Heusler Co2MnGa (Fm-3m), +2% biaxial strain in the (111) plane, other dimensions held
functional: r²SCAN
net magnetic moment: 1.16 μB/atom
observed: unstrained Co2MnGa (L21, Fm-3m): saturation moment per atom 1.01 μB (spontaneous magnetisation at 4.2 or 5 K)

Ga5AlSb5As (P3m1)
functional: PBEsol
bulk modulus: 54 GPa

CsCaSbCl6 (P312, #149)
functional: r2SCAN+D3(BJ)-ATM
mean electron effective mass: 1.28 m_e

Ba4Sr2ZrO8 (I4/mmm, #139)
functional: PBEsol
static dielectric constant: 38.5

Ta4TiW5 (P4/mmm, #123)
functional: PET-OMAD-S (machine-learned potential)
shear modulus (Hill average): 50.15 GPa
Young's modulus (Hill average): 139.8 GPa
elastic constant C11: 287.7 GPa
elastic constant C12: 186.0 GPa
elastic constant C13: 188.2 GPa
elastic constant C33: 285.3 GPa

KCuO (I4/mmm), -1.5% biaxial strain in the (001) plane
functional: HSE06
calculated smallest direct gap: 2.912 eV
energy relative to the unstrained cell: 2.229 meV/atom
mean in-plane stress, positive in tension: -1.229 GPa

SbVO4 (I4_1/amd, #141)
functional: LDA
formation energy: -2.21 eV/atom

SiTe2 (Fd-3m, #227)
functional: MACE-MPA-0 (machine-learned potential)
volume: 26.9 Å³/atom

La2PtSi3 (C2, #5)
functional: r²SCAN
density of states within about 0.4 eV of the Fermi level: 0.444 states/eV per atom
highest zone-centre vibration of the computed cell: 389.3 cm⁻¹

SnTiF6 (Fm-3m, #225)
functional: HSE06
formation energy: -3.11 eV/atom

Ga2Al2Sb3P7 (Imm2)
functional: SevenNet-0 (machine-learned potential)
lowest optical phonon at the zone centre (negative if imaginary): 38.59 cm⁻¹

GaAlAsSb (Pmc2_1, #26), (100) plane strained biaxially by +1%, remaining dimensions unchanged
functional: SCAN0
calculated smallest direct gap: 1.578 eV
energy relative to the unstrained cell: 2.244 meV/atom
mean in-plane stress, positive in tension: 1.627 GPa

TiZrCrMo3 (R3m, #160)
functional: HISS
elastic constant C44: 65.46 GPa
Poisson's ratio (Hill average): 0.347
longitudinal speed of sound in a polycrystal: 6.218 km/s
transverse speed of sound in a polycrystal: 3.006 km/s
elastic Debye temperature: 395.9 K

Ba2SrCu6Ga3 (C2/m, #12)
functional: MACE-MPA-0 (machine-learned potential)
formation energy: -0.23 eV/atom

Li2YInSeS3 (Pm, #6)
functional: GW (G0W0 from r2SCAN)
calculated band gap: 2.15 eV

Si4GeSn3 (Cm), -3% uniaxial strain along [100], other dimensions held
functional: SevenNet-l3i5 (machine-learned potential)
remark: without LO-TO splitting
highest zone-center phonon frequency: 435 cm-1